Computed values

Sn₇Si₅ [Pm, no. 6], neutral silicon monovacancy (VSi) (site 4 of 5), supercell of 24 atoms
functional: PBEsol
theoretical energy separation between the highest filled and lowest empty states: 0.000 eV

Cd₂OSe [I4̄2d, no. 122]
functional: AM05
theoretical energy separation between the highest filled and lowest empty states: 0.062 eV

HfZrS2Te2, Sb substituting for Te in a sheet, 12.5% Sb
functional: r²SCAN
theoretical energy separation between the highest filled and lowest empty states: 0.000 eV

beta-MoSi₂ [P6₂22, no. 180], silicon-site niobium (NbSi), substituted fraction x = 1/18
functional: HSE06
theoretical energy separation between the highest filled and lowest empty states: 0.000 eV

In₈PAs₇ [Cm, no. 8]
functional: OFR2
theoretical energy separation between the highest filled and lowest empty states: 0.000 eV

Pb₂CdSeTe₂ [C2/m, no. 12], neutral lead monovacancy (VPb) (next to 1 Se and 5 Te), supercell of 36 atoms
functional: LDA
theoretical energy separation between the highest filled and lowest empty states: 0.000 eV

ZrSnS₂Se₂ [Cc, no. 9]
functional: rev-vdW-DF2
theoretical energy separation between the highest filled and lowest empty states: 0.047 eV

Ca3MgO4 [Pmmm], Au substituting for Mg, 1 in 4
functional: HSE06
theoretical energy separation between the highest filled and lowest empty states: 1.820 eV
net spin magnetic moment per cell: 1 μ_B
largest on-site spin moment: 0.497 μ_B

Mg₂Cd₃S₃Te₂ [Cm, no. 8]
functional: LDA
theoretical energy separation between the highest filled and lowest empty states: 0.020 eV

Zn₃V₂O₈ [Cmce, no. 64], zinc-site arsenic (As_{Zn}) (site 1 of 2), substituted fraction x = 1/6
functional: r²SCAN50
theoretical energy separation between the highest filled and lowest empty states: 6.980 eV
net spin magnetic moment per cell: 1 μ_B
largest on-site spin moment: 0.788 μ_B

LaAuBi [P6₃/mmc, no. 194]
functional: AM05
theoretical energy separation between the highest filled and lowest empty states: 0.000 eV

Ga6PAs2Sb3 [P3m1], neutral O interstitial, 48-atom cell
functional: r²SCAN
theoretical energy separation between the highest filled and lowest empty states: 0.000 eV